Computed values

According to DFT-PBEsol, a S_N center (site 1 of 2) in monoclinic Hf5C2N3 in No. 12 (site fraction 1/9) (remark: doubtful: it includes the strain energy of another functional's geometry) has a substitution energy of 2.6 eV.
At the DFT-r2SCAN level, Co substituting for Ni in NiCu2Al3 in P2/m (1 in 4) (remark: doubtful: it includes the strain energy of another functional's geometry) shows a substitution energy of 0.3 eV.